Computed values

compound	system	theory	remark	Nb–O distance (attacked atom to leaving atom) [Å]	d(Nb–F) between the attacked atom and the F from the molecule [Å]	distance between the attacking molecule's fluorine and the transferring hydrogen [Å]	d(O_leaving–H_transferred) [Å]
vitreous Nb2O5	reaction Nb-O + HF → Nb-F + H-O of one molecule with one Nb-O bond, after reaction at a typical 1.83 Å bond between the Nb under attack (5 O neighbors) and the leaving O (2 Nb neighbors, bond angle 136°)	r²SCAN+rVV10	a learned potential made the glass; other bonds change too; the attacked bond doesn't fully break	2.07	2.17	2.34	0.99